PET-OMat-S (machine-learned potential) predicts that Al₃AuRu₂ (P4/mmm, #123) has a ΔHf of -0.64 eV per atom.

r2SCAN meta-GGA gives Sn₂Pb₂S₃Se (R-3m, #166) ([0001] axis strained by -4.5%, remaining dimensions unchanged) an average nearest-neighbor distance ⟨dNN⟩ of 2.910 angstrom, a shortest Se–neighbor distance in the first coordination shell of 2.958 angstrom and a longest Se–X distance (X = first-shell neighbor) of 2.958 angstrom.

DFT (PBEsol) gives TcCsRb₂O₄ (I-4, #82) (remark: doubtful) a static k value of 9.9.

SevenNet-l3i5 (machine-learned potential) predicts that NbAl₃O₇ (Cmcm, #63) has an atomic volume of 12.8 Å³/atom.

PET-OMAD-S (machine-learned potential) predicts that CuAgIrTi (F-43m, #216) (remark: without LO-TO splitting) has an ω_max(Γ) of 242 cm^-1.

HSE06 hybrid DFT predicts that Ti5Rh (P4/mmm) has a theoretical electronic band gap of 0.00 eV.

r2SCAN+rVV10 gives CuNiMg₂ (P4/mmm, #123) a theoretical electronic band gap of 0.00 eV.

r2SCAN+rVV10 predicts that Hg₃Cd₃Se₂Te₄ (Cm, #8) (remark: doubtful: the gap is so narrow that the bands may be inverted) has a hole conductivity effective mass (directional harmonic mean) of 0.075 m_0.

r2SCAN meta-GGA gives YInS2 (R-3m) an incompressibility of 47 GPa.

optB88-vdW predicts that Ti3AlC (Pm-3m) has a wavenumber of the lowest-lying optical phonon at the Brillouin zone centre (negative if imaginary) of 210.5 cm^-1.

r2SCAN meta-GGA gives SnK₂GeTe₄ (Fmm2, #42) an atomic volume of 43.4 Å³/atom.

r2SCAN meta-GGA gives RbKHgO2 (I4mm) a wavenumber of the lowest-lying optical phonon at the Brillouin zone centre (negative if imaginary) of 63.92 cm^-1, a lattice thermal conductivity (κxx + κyy + κzz)/3 at 300 K of 1.823 W/m-K, a lattice thermal conductivity perpendicular to the c axis at 300 K of 1.611 W/m-K, a κph ∥ c at 300 K of 2.248 W/m-K and a mean κ_lat of the monoisotopic crystal at T = 300 K of 1.829 W/m-K.

DFT-LDA predicts that AlNb₃C (Pm-3m, #221) has a wavenumber of the lowest-lying optical phonon at the Brillouin zone centre (negative if imaginary) of 167.1 cm^-1.

r2SCAN+rVV10 gives PdV₅ (Cmmm, #65) (-0.75% strain applied along the [001] axis) an atomic volume of 13.3 Å³/atom.

WC predicts that Ga₅IrLa (P4/mmm, #123) (using the LaCoGa₅ cell parameters) has a near-Fermi-level density of states (DOS, window half-width ≈ 0.2 eV) of 0.302 states/eV per atom.

DFT (PBEsol) gives SrKAs (F-43m, #216) (using the KSrP cell parameters) a theoretical electronic band gap of 1.14 eV.

r2SCAN meta-GGA gives Zr3AuZn2 (P4/mmm) an atomic volume of 18.9 Å³/atom.

MACE-MPA-0 (machine-learned potential) predicts that BiCaO₂I (I4mm, #107) has an atomic volume of 22.2 Å³/atom.

DFT-LDA predicts that NiPtGeSi (Pmm2, #25) (pressure: 5 GPa) has an atomic volume of 13.0 Å³/atom.

r2SCAN meta-GGA gives Au₃Pd (I4/mmm, #139) a near-Fermi-level density of states (DOS, window half-width ≈ 0.2 eV) of 0.299 states/eV per atom, a mean Fermi speed of 9.882 10⁵ m/s, an intraband plasma frequency ωp (isotropic average) of 7.158 eV, an ωp (basal plane) of 7.114 eV, an unscreened plasma frequency along c of 7.245 eV and a directionally averaged resistivity–mean free path product of 10.40 10⁻¹⁶ Ω m².

DFT (PBEsol) predicts that In₃Sc₂AlN₆ (P3m1, #156) has a static k value of 38.3.

B1WC predicts that Zn₃Cd₃SeTe₅ (P3m1, #156) (pressure: 1.5 GPa) has a theoretical lowest direct bandgap of 1.189 eV.

PET-OMat-S (machine-learned potential) gives Y2Ir2Cd (Immm) a GH of 32.83 GPa, an isotropic Young's modulus in the Voigt–Reuss–Hill (VRH) scheme of 89.51 GPa, a ν_VRH of 0.363, a polycrystalline P-wave velocity of 3.842 km s⁻¹, an isotropic aggregate VS of 1.781 km s⁻¹ and an elastic-constant Debye temperature TD of 214.3 K.

rev-vdW-DF2 predicts that InSr₃O (Pm-3m, #221) (biaxially strained by +1% in the (001) plane) has a near-Fermi-level density of states (DOS, window half-width ≈ 0.2 eV) of 0.946 states/eV per atom, a total energy per atom referenced to zero strain of 0.576 meV per atom and an average in-plane normal stress (+ tensile, − compressive) of 0.381 GPa.